zinc-blende gallium monoarsenide in #216, Ga vacancy complexed with interstitial H, spin state with total moment 1 μB for defect charge -1 and 0 μB for defect charge -2
functional: DD-r2SCAN
remark: such values missed their lab check
E$_{em}$ for electron capture at q = -1 (vertical, if radiative): 0.73 eV
vertical excitation energy from the defect level to the CBM, initial charge state -2: 0.97 eV
vertical luminescence energy for valence-band hole capture, initial defect charge -2: 0.38 eV
vertical photoionisation energy for hole release from charge state -1: 0.62 eV